Task: estimate the PBE result for a neutral vacancy on the Co sublattice in TiCoSi (P31m) (27-atom supercell, referenced to the pure elements).
Answer: formation energy 2.44 eV

Task: estimate the PBEsol result for neutral H in an interstitial position in tetragonal LiBO2 (32-atom supercell, referenced to the pure elements).
Answer: formation energy 3.76 eV

Task: estimate the r2SCAN result for a neutral O vacancy in Si2N2O (Cmc21) (30-atom cell, from the pure elements) (remark: doubtful).
Answer: formation energy 5.96 eV

Q: What does MACE-MPA-0 (machine-learned potential) give for a neutral As vacancy in wurtzite AlAs (P63mc) (36-atom cell, As-rich)?
A: The formation energy is 3.58 eV.

Q: What does PET-OMAD-S (machine-learned potential) give for a neutral Al antisite on the In site (site 3 of 4) in In4GaAlAs6 (P1) (24-atom supercell, referenced to the pure elements)?
A: The formation energy is -0.37 eV.

Q: What does PBEsol give for a neutral vacancy on the B sublattice in YB6 (Pm-3m) (supercell size: 28 atoms, chemical potential limit: Y-rich) (remark: doubtful: it includes the strain energy of another functional's geometry)?
A: The formation energy is 2.45 eV.

Q: What does PBEsol give for a neutral vacancy on the Li sublattice in BaLiAgGeSe4 (I-4) (32-atom supercell, referenced to the pure elements)?
A: The formation energy is 2.20 eV.

Q: What does PBE give for a neutral As antisite on the Al site (site 2 of 4) in ordered Ga0.2Al0.8As0.6Sb0.4 (Cm) (30-atom supercell, referenced to the pure elements) (remark: doubtful)?
A: The formation energy is 1.75 eV.

Task: estimate the SevenNet-0 (machine-learned potential) result for neutral H in an interstitial position in cubic spinel CdIn2O4 (28-atom supercell, referenced to the pure elements).
Answer: formation energy 0.21 eV

Q: What does PET-OMat-S (machine-learned potential) give for a neutral Al vacancy (site 4 of 4) in Al4HfZrC5 (R3m) (33-atom cell, from the pure elements)?
A: The formation energy is 5.19 eV.

Task: estimate the PBE result for a neutral vacancy on the Be sublattice in RbBe2BO3F2 (R32) (36-atom supercell, referenced to the pure elements).
Answer: formation energy 10.03 eV

Task: estimate the WC result for a neutral Te antisite on the Sn site in PbSnSTe (R3m) (28-atom supercell, referenced to the pure elements) (remark: doubtful: it includes the strain energy of another functional's geometry).
Answer: formation energy 1.73 eV